First-principles data

HSE predicts that indium on the silicon site near the interface of a-SiO₂ on a-InGaZnO₄ (site in the amorphous SiO₂ film, 2.1 Å off interface 1, CN = 4 (O)) (remark: one site in one model; this method missed its lab check) has an a_iso (17O, atom with the most spin, q = 0) of -44.0 MHz.
HSE predicts that interstitial O near the interfaces of HfO₂ over SiO₂ on Si(001) (0.9 Å into the amorphous HfO2 from interface 2, the first interface of SiO2 with HfO2, bonded to 1 Hf + 1 O + 1 Si at charge 0, bonded to 1 Hf + 2 Si at charge -2) (remark: one site in one model; the defect moves or rebonds away from this site; its depth differs with its charge; this method missed its lab check) has an a_iso (17O, atom with the most spin, q = -1) of -62.4 MHz.
HSE gives silicon on the aluminum site near the interface of a-Al₂O₃ on a-SiO₂ (site in the amorphous Al₂O₃ film, 4.9 Å off interface 2, CN = 5 (O)) (remark: one site in one model; this method missed its lab check) an a_iso (17O, atom with the most spin, q = +2) of -48.0 MHz.
HSE predicts that Ga-on-Si substitution near the SiO₂/polar Al₀.₂₅Ga₀.₇₅N interfaces (1.8 Å into amorphous SiO₂ from interface 1 (metal-polar Al₀.₂₅Ga₀.₇₅N(0001)/SiO₂), site bonded to 4 O) (remark: one site in one model; this method missed its lab check) has an a_iso (17O, atom with the most spin, q = 0) of -45.0 MHz.
HSE predicts that interstitial O near the interface of Al2SiO5 on GaN(0001) (1.3 Å into the amorphous Al2SiO5 from interface 2, the N face, (000-1), of GaN against Al2SiO5, bonded to 2 Al + 1 Si at charge +2, bonded to 3 Al at charge -2) (remark: one site in one model; its depth differs with its charge; this method missed its lab check) has an a_iso (17O, atom with the most spin, q = -1) of -53.5 MHz.
HSE gives interstitial O near the a-Al₂O₃/a-In₃GaZn₂O₈ interface (6.2 Å into the amorphous In₃GaZn₂O₈ layer from interface #2, charge-+2 geometry bonded to 1 In + 2 O, charge--2 geometry bonded to 2 In + 1 Zn) (remark: one site in one model; this method missed its lab check) an a_iso (17O, atom with the most spin, q = +1) of -55.5 MHz.